NaSbTe2 in P4/mmm by PBEsol (remark: doubtful) -> mean density of states in a window of roughly ±0.2 eV centred on E_F 0.288 states/eV per atom
HfGeO4 in Cmmm, applied [001]–[100] shear of +3.6% by HSEsol -> calculated band gap 3.18 eV
In3GaSb4 in Amm2 by MS2 (remark: doubtful: it includes the strain energy of another functional's geometry) -> E_f -0.07 eV atom⁻¹
GeTe3O in Cm by r²SCAN+rVV10 (remark: doubtful: it includes the strain energy of another functional's geometry) -> E_f -0.21 eV atom⁻¹